[r2SCAN meta-GGA] Ba2FeIr4Ge3 (P-4m2): enthalpy of formation = -0.48 eV/atom
[SevenNet-l3i5 (machine-learned potential)] Fe5MnSi2 (P-4m2): enthalpy of formation = -0.37 eV/atom
[WC] Mn2CoCd (F-43m) (remark: not the ground state; doubtful: it includes the strain energy of another functional's geometry): enthalpy of formation = 0.43 eV/atom
[MS2] RuGe3O8 (Immm) (remark: doubtful: it includes the strain energy of another functional's geometry): enthalpy of formation = -1.64 eV/atom
[MACE-MPA-0 (machine-learned potential)] MgBi2O6 (Cmmm): enthalpy of formation = -1.37 eV/atom
[rev-vdW-DF2] Sb2STe2 (C2/m): enthalpy of formation = 0.01 eV/atom
[DFT (PBEsol)] ScNiC2 (Amm2): enthalpy of formation = -0.37 eV/atom
[DFT (PBEsol)] Sc2FeGaC (P4/mmm): enthalpy of formation = -0.56 eV/atom
[PET-OMat-S (machine-learned potential)] selenium disulphide (Pa-3) (remark: doubtful: it includes the strain energy of another functional's geometry): enthalpy of formation = 0.55 eV/atom
[optB88-vdW] Sc3In3TiSe8 (R-3m) (remark: doubtful: it includes the strain energy of another functional's geometry): enthalpy of formation = -1.22 eV/atom
[WC] Cs2Mg2Zn6As3P3 (C2), C2 order with 67% unlike pairs (remark: doubtful: it includes the strain energy of another functional's geometry): enthalpy of formation = -0.38 eV/atom
[MACE-MPA-0 (machine-learned potential)] Fe2Pd3Ni3 (Pmmm): enthalpy of formation = -0.05 eV/atom
[r2SCAN meta-GGA] Nb4Ga3 (I4/mmm): enthalpy of formation = -0.20 eV/atom
[HSE06 hybrid DFT] Ir8Li3CuGe4 (I4/mmm): enthalpy of formation = -0.30 eV/atom
[RPA@r2SCAN] CaLi4P2 (Cmmm): enthalpy of formation = -0.65 eV/atom
[r2SCAN meta-GGA] La2Pt3Pd4 (Fmmm): enthalpy of formation = -0.84 eV/atom
[r2SCAN meta-GGA] Pt2Ni2GeSi (P4mm): enthalpy of formation = -0.51 eV/atom
[PET-OMat-S (machine-learned potential)] Nb4Co3PtSi8 (I-42m): enthalpy of formation = -0.53 eV/atom
[HSE06 hybrid DFT] Pb4ZnS5 (I4): enthalpy of formation = -0.54 eV/atom
[MACE-MPA-0 (machine-learned potential)] HAlSO5 (C2/c): enthalpy of formation = -2.01 eV/atom
[SCAN+rVV10] NiO2F (C2221) (remark: doubtful: it includes the strain energy of another functional's geometry): enthalpy of formation = -0.94 eV/atom
[N12] ordered Ti2PtSi1.5Ge0.5 (Amm2): enthalpy of formation = -1.03 eV/atom
[HSE06 hybrid DFT] Zr6Ge2N (P-31m): enthalpy of formation = -0.58 eV/atom
[LAK] Cs2KWBrCl5 (I4mm) (remark: doubtful: it includes the strain energy of another functional's geometry): enthalpy of formation = -1.64 eV/atom